Simulation summary

Calculations on Na2CdI4 [#65] with PBEsol yield a static dielectric constant ε0 of 7.6.
With PBEsol, we obtain for KClF [#139] a static dielectric constant ε0 of 8.1.
Calculations on KNa2VSe4 [#121] with PBEsol (remark: doubtful) yield a static dielectric constant ε0 of 12.3.
Calculations on CsRbBr2F2 [#107] (at 4 GPa) with PBEsol yield a static dielectric constant ε0 of 7.3.
Calculations on Rb2Li2ThO4 [#12] (+0.75% biaxial strain in the (010) plane) with r2SCAN+D3(BJ)-ATM yield a static dielectric constant ε0 of 12.3.
With PBEsol, we obtain for BeCdSe2 [#8] a static dielectric constant ε0 of 10.0.
With PBEsol, we obtain for Ag2AlGaS2Te2 [#1] (remark: doubtful) a static dielectric constant ε0 of 11.4.
With PBEsol, we obtain for YBiS3 [#11] (remark: doubtful) a static dielectric constant ε0 of 26.8.